When a neutral Al vacancy in InGaAlSb3 in Imm2 (under +2% of biaxial strain in the (100) plane ({100} on the underlying tetragonal axes), 30-atom cell, from the pure elements) is calculated with PBEsol (remark: doubtful), the defect formation energy is 2.37 eV.
We ran PET-OMat-S (machine-learned potential) on a neutral Si-on-Ge antisite (site 4 of 15) in SiGe15 in P3m1 (48-atom cell, Ge-rich) and found that its defect formation energy is -0.06 eV.
When neutral N in an interstitial position in Mn5Si3-type pentatantalum trisilicide (32-atom simulation cell, Ta-rich chemical potentials) is calculated with PBEsol, the defect formation energy is -3.83 eV.
We ran PBE+rVV10L on a neutral S vacancy defect (site 6 of 8) in triclinic NbWMo₂S₈ in P1 (24-atom supercell, elemental reference states) (remark: doubtful: it includes the strain energy of another functional's geometry) and found that its defect formation energy is 2.78 eV.
We ran r2SCAN+D3(BJ) on a neutral S-on-W antisite (next to 6 Se) in W2SSe3 in Pmn21 (24-atom cell, from the pure elements) and found that its defect formation energy is 4.99 eV.
We ran SevenNet-0 (machine-learned potential) on a neutral C interstitial in Zr5CN4 in R-3m (30-atom cell, from the pure elements) (remark: doubtful) and found that its defect formation energy is 2.23 eV.
When a neutral N vacancy defect (site 5 of 5) in trigonal Ga₃Al₃N₅P in P3m1 (36-atom supercell, elemental reference states) is calculated with r2SCAN, the defect formation energy is 3.90 eV.
We ran SevenNet-l3i5 (machine-learned potential) on neutral F in an interstitial position in trigonal In₃GaAl₂N₆ in P3m1 (36-atom supercell, elemental reference states) and found that its defect formation energy is -1.66 eV.
We ran PBEsol on a neutral Ti vacancy in FeB-type TiSi in Pnma (32-atom cell, Ti-rich) (remark: doubtful: it includes the strain energy of another functional's geometry) and found that its defect formation energy is 3.60 eV.
We ran r2SCAN on a neutral Hg-on-Mg antisite (5-fold site) in Mg5Hg3 in P63/mcm (32-atom cell, Mg-rich) and found that its defect formation energy is 1.04 eV.
When a neutral In vacancy (site 2 of 2) in InGaTe2 in P2/m (24-atom cell, from the pure elements) is calculated with PBE, the defect formation energy is 0.48 eV.
We ran LDA on a neutral Ge vacancy defect (site 6 of 7) in orthorhombic ordered Ge₀.₈₇₅Si₀.₁₂₅ in Pmn2₁ (32-atom simulation cell, Ge-rich chemical potentials) (remark: doubtful: it includes the strain energy of another functional's geometry) and found that its defect formation energy is 2.36 eV.
When neutral H in an interstitial position in Zr₂AlN MAX phase (32-atom supercell, elemental reference states) is calculated with optB88-vdW (remark: doubtful: it includes the strain energy of another functional's geometry), the defect formation energy is -0.13 eV.
We ran PBE+D3(BJ) on a neutral V interstitial in MoVS4 in P-6m2 (24-atom cell, from the pure elements) and found that its defect formation energy is -0.39 eV.
When a neutral Si vacancy defect (site 4 of 5) in monoclinic ordered Ge₀.₃₇₅Si₀.₆₂₅ in Cm (32-atom simulation cell, Ge-rich chemical potentials) is calculated with PBE, the defect formation energy is 2.89 eV.
We ran r2SCAN on a neutral Ga vacancy defect (site 2 of 2) in monoclinic In₃Ga₂AlN₆ in Cm (36-atom supercell, elemental reference states) and found that its defect formation energy is 7.23 eV.
We ran PBEsol on a neutral Ga-on-Mo antisite in A15 Mo₃Ga in Pm3̄n (32-atom simulation cell, Ga-rich chemical potentials) and found that its defect formation energy is 1.12 eV.
When a neutral S vacancy defect (site 3 of 3) in trigonal Pb₆S₅Se in P3̄m1 (36-atom supercell, elemental reference states) is calculated with r2SCAN (remark: doubtful: it includes the strain energy of another functional's geometry), the defect formation energy is 2.36 eV.
We ran PBE on a neutral Si-on-Ge antisite (next to 2 Ge and 2 Si) in tetragonal ordered Si₀.₅Ge₀.₅ in I4̄m2 ((001) biaxial strain ε = -0.8%, 30-atom cell, Ge-rich limit) (remark: doubtful: it includes the strain energy of another functional's geometry) and found that its defect formation energy is -0.12 eV.
When a neutral Li vacancy defect (site 2 of 3) in cubic Li₂MgSi in P4̄3m (32-atom supercell, elemental reference states) is calculated with r2SCAN (remark: doubtful: it includes the strain energy of another functional's geometry), the defect formation energy is 0.75 eV.
We ran r2SCAN+rVV10 on a neutral Bi-on-Sb antisite in tetragonal Ag₂Li₄BiSb in P4/nmm (32-atom supercell, elemental reference states) (remark: doubtful: it includes the strain energy of another functional's geometry) and found that its defect formation energy is 0.38 eV.
When neutral O in an interstitial position in tetragonal LaPd₂Ge₂ in I4/mmm (25-atom supercell, elemental reference states) is calculated with r2SCAN+D3(BJ) (remark: doubtful: it includes the strain energy of another functional's geometry), the defect formation energy is -2.17 eV.
When a neutral C-on-N antisite in rhombohedral HfNbCN in R3m (28-atom supercell, elemental reference states) is calculated with PBE, the defect formation energy is 1.17 eV.
We ran LDA on a neutral Ga-on-Al antisite in rhombohedral ordered Ga₀.₅Al₀.₅P in R3m (28-atom supercell, elemental reference states) (remark: doubtful: it includes the strain energy of another functional's geometry) and found that its defect formation energy is 0.45 eV.